crystal & method & log10(contact resistivity in ohm-cm²) \\
\hline
B-on-Si defect in atomic layer 3 (site 1, next to 4 Si atoms) of the Si/amorphous Ti0.50Si0.50 junction, sample 16 & a tunnelling model on r2SCAN (our DFT code, unrelaxed) & -9.29 \\
In for Si in plane 2 (site 4, with 1 Ti and 4 Si as neighbours) at a contact of amorphous Ti0.50Si0.50 on Si, sample 4 & a tunnelling model on r2SCAN (VASP, relaxed, spin orbit: False) & -8.72 \\